Simulation summary

| compound | system | functional | remark | lowest zone-center optical phonon frequency of the 24-atom cell without LO-TO splitting [cm-1] | maximum optical phonon frequency at Γ (24-atom cell, LO–TO splitting neglected) [cm-1] |
|---|---|---|---|---|---|
| rutile-phase TiO2 | (111) film strained 25% of the way to the lattice of RhO2, space group Imma | PBEsol | not checked against measurements; its symmetry isn't settled | 15 | 801 |
| rutile-phase TiO2 | epitaxial (100) film with 50% of the coherent strain on WO2, space group C2 | PBEsol | not checked against measurements | 19 | 793 |